Computed values

- α-cristobalite SiO2(101) with a single-silanol density of 4.9 nm⁻², band of the Hf-O stretch of OH bonded to Hf (mixed with the bend of OH bonded to Hf; the 3rd highest in wavenumber of 3 such; 2 modes per cell) at the reacting site before the step Hf-O-H* + GaMe3 → Hf-O-GaMe2* + CH4 (earlier: HfCl4 binds at O-H and loses Cl as HCl, then H2O replaces the grafted group's Cl with OH, releasing HCl (three times)), 1.6 nm² cell: rev-vdW-DF2 avg. bond length (stretching bonds) 2.028 angstrom
- hydroxyl-covered (0001) face of alpha-Al2O3 with 15.3 bridged OH groups/nm², band of the Hf-O stretch of OH bonded to Hf (one mode per cell) at the reacting site after the step O-H* + O-Hf(OH)3* → (O)2Hf(OH)2* + H2O (earlier: HfCl4 binds at O-H and loses Cl as HCl, then H2O replaces the grafted group's Cl with OH, releasing HCl (three times)), 1.4 nm² cell: PBEsol (remark: the product may have lower forms) avg. bond length (stretching bonds) 1.964 angstrom
- bare Ru(0001), band of the C-C stretch of CH3 bonded to C (2 modes per cell) at the reacting site after the step ZnEt2 → ZnEt* + Et*, 1.0 nm² cell: r2SCAN+rVV10 (remark: the product may have lower forms) avg. bond length (stretching bonds) 1.531 angstrom, axial component of the bond's Cartesian interatomic force constant 16.8 eV/Å²
- Ge(100)-p(2×2) (clean, buckled dimers), band of the symmetric Hf-N stretch of N bonded to two C and Hf (mixed with the rock of CH3 bonded to N; symmetric N-C stretch of CH3 bonded to N; one mode per cell) at the reacting site after the step Hf(NMe2)4 → Hf(NMe2)3* + NMe2*, 1.3 nm² cell: rev-vdW-DF2 (remark: the product may have lower forms) avg. bond length (stretching bonds) 2.010 angstrom
- hydroxylated (-111) surface of monoclinic HfO2 with 2.3 terminal OH/nm² and 2.3 bridging OH/nm², band of the Hf-O stretch of OH bonded to two Hf (mixed with the bend of OH bonded to two Hf; antisymmetric Hf-O stretch of O bonded to four Hf; the higher in wavenumber of 2 such; one mode per cell) at the reacting site after the step O-HfCl3* + H2O → O-HfCl2(OH)* + HCl (earlier: HfCl4 binds at O-H and loses Cl as HCl), 1.3 nm² cell: r2SCAN+rVV10 (remark: the product may have lower forms) avg. bond length (stretching bonds) 2.060 angstrom, axial component of the bond's Cartesian interatomic force constant 10.9 eV/Å², participation of the named motion in the band 44 %
- a-InGaZnO4 (6.9 OH/nm²), band of the O-H stretch of weakly hydrogen-bonded OH bonded to Ga (one mode per cell) at the reacting site before the step O-SiH2(NHtBu)* + H2O → O-SiH2(OH)* + tBuNH2 (earlier: SiH2(NHtBu)2 binds at O-H and loses NHtBu as tBuNH2), 1.2 nm² cell: rev-vdW-DF2 (remark: one small patch, and a learned potential made the glass) avg. bond length (stretching bonds) 0.972 angstrom
- clean Mo(110), band of the symmetric C-H stretch of CH3 bonded to N (one mode per cell) at the reacting site after the step NMe2* → MeN=CH2* + H* (earlier: NMe2 is adsorbed alone), 1.1 nm² cell: rev-vdW-DF2 (remark: the product may have lower forms) avg. bond length (stretching bonds) 1.105 angstrom
- a-Si3N4 with NH2 and NH surface densities of 4.3 and 4.3 nm⁻², band of the Si-N stretch of NH2 bonded to Si (the lower in wavenumber of 2 such; one mode per cell) at the reacting site after the step N-H* + HfCl4 → N-HfCl3* + HCl, 1.2 nm² cell: PBEsol (remark: one small patch, and a learned potential made the glass; the product may have lower forms) avg. bond length (stretching bonds) 1.742 angstrom
- Si(100)-(2×1) surface made up of H–Si–Si–OH dimers with all OH groups on one side of the row, band of the O-H stretch of OH bonded to Si (one mode per cell) at the reacting site after the step O-H* + O-MoO2Cl* → (O)2MoO2* + HCl (earlier: MoO2Cl2 binds at O-H and loses Cl as HCl), 1.2 nm² cell: rev-vdW-DF2 (remark: the product may have lower forms) avg. bond length (stretching bonds) 0.973 angstrom
- zinc-blende ZnS(110), with one H2S for each top Zn, a third of them split into SH and H, band of the symmetric S-H stretch of hydrogen-bonded SH2 bonded to Zn (one mode per cell) at the reacting site after the step S-H* + MoO2Cl2 → S-MoO2Cl* + HCl, 1.2 nm² cell: PBEsol (remark: the product may have lower forms) avg. bond length (stretching bonds) 1.400 angstrom
- clean W(110), band of the W-F stretch of F bonded to Mo and W (mixed with the antisymmetric Mo-F stretch of F bonded to Mo and W; 3 modes per cell) at the reacting site after the step MoF6 → MoF5* + F*, 1.1 nm² cell: PBEsol (remark: the product may have lower forms) avg. bond length (stretching bonds) 2.119 angstrom